Compound & Symmetry & System & Theory & Calculated energy band gap [eV] \\
\hline
lead(IV) sulfide & Pa-3 & - & HSE12 & 1.71 \\
SrMg2Zn2 & I4/mmm & (100) surface, t_film = 6.6 Å & r2SCAN & 0.00 \\